{"formula": "amorphous InGaZnO4 cooled from the melt at 270 K/ps", "case": "Ga atom (bonded to 4 O; 2.54 Å from the defect) at interstitial H (charge -1; as a hydroxyl; nearest metals Ga at 2.5 Å, Zn at 2.6 Å, Zn at 2.7 Å, In at 2.7 Å and Zn at 2.8 Å)", "xc": "r2SCAN", "remark": "not checked against measurements; a learned potential made the glass; it may ionize in a larger cell; metals trap two of the electrons, and in HSE06 such forms are almost never as stable as charge +1; includes a lasting rearrangement of the glass; without the cell's charged background, about 0.2 eV higher per unit of positive charge; with the core hole its sign may differ", "Ga 1s binding energy shift without final-state effects, relative to the Ga average in the defect-free film [eV]": -0.16, "initial-state contribution to the Ga 1s binding energy shift, referenced to the same atom with no defect present [eV]": 0.34}
{"formula": "amorphous Ga2O3 (a-Ga2O3)", "case": "Ga atom (bonded to 4 O; 3.87 Å from the defect) at an O vacancy (charge 0; the missing O was bonded to 4 Ga; nearest metals Ga at 1.5 Å, Ga at 1.8 Å, Ga at 2.3 Å, Ga at 2.3 Å and Ga at 3.4 Å)", "xc": "r2SCAN", "remark": "not checked against measurements; a learned potential made the glass; with the core hole its sign may differ", "Ga 1s binding energy shift without final-state effects, relative to the Ga average in the defect-free film [eV]": -0.34, "initial-state contribution to the Ga 1s binding energy shift, referenced to the same atom with no defect present [eV]": 0.10}